Simulation summary

Ga2TeSe in P63mc by DFT-LDA (remark: without LO-TO splitting) -> highest optical phonon frequency at Γ 301 cm^-1
Sc4CoCu2Ga in R-3m, +2.4% biaxial strain in the (10-10) plane by PET-OMat-S (machine-learned potential) -> E(ε) − E(0) 8.776 meV per atom, average of the two in-plane principal stresses (tension taken as positive) 3.360 GPa
monoclinic NaBiZr2O6 in C2/m by r2SCAN meta-GGA -> m_e* 1.43 m_0
monoclinic WIr2 in C2/m by r2SCAN meta-GGA -> DOS near E_F (about ±0.2 eV) 0.735 states/eV per atom